Calculated properties

* interstitial oxygen segregated at the ScSi(010)/Si(001) interface, areal density 1.69 × 10¹⁴ cm⁻²: DFT-HSE06 (remark: the Fermi level reaches a band edge; an idealized interface; the same calculation in r2SCAN failed its lab check) electron SBH 0.04 eV, valence-band Schottky barrier 1.11 eV
* trigonal SiO<sub>2</sub>(10-10) deposited on tetragonal MoO<sub>2</sub>(100): r2SCAN+rVV10 (remark: an idealized interface; this method failed its lab check) inverse interface capacitance with both electronic and lattice screening -0.3 m²/F, relaxed-ion interfacial contribution to the equivalent oxide thickness -0.1 Å
* TaSi<sub>2</sub>(10-10) deposited on IrP<sub>3</sub>(110): r2SCAN+rVV10 smallest cross-interface atomic separation 2.28 Å, interface dipole -1.13 eV
* SrHf<sub>0.5</sub>Sn<sub>0.5</sub>O<sub>3</sub>/K<sub>0.5</sub>Ag<sub>0.5</sub>NbO<sub>3</sub> interface on a (001) K<sub>0.5</sub>Ag<sub>0.5</sub>NbO<sub>3</sub> substrate: a dielectric-dependent hybrid with spin–orbit coupling hole barrier from SrHf<sub>0.5</sub>Sn<sub>0.5</sub>O<sub>3</sub> into K<sub>0.5</sub>Ag<sub>0.5</sub>NbO<sub>3</sub> -1.008 eV, calculated band gap E<sub>g</sub> of SrHf<sub>0.5</sub>Sn<sub>0.5</sub>O<sub>3</sub> 7.012 eV, calculated band gap E<sub>g</sub> of K<sub>0.5</sub>Ag<sub>0.5</sub>NbO<sub>3</sub> 2.731 eV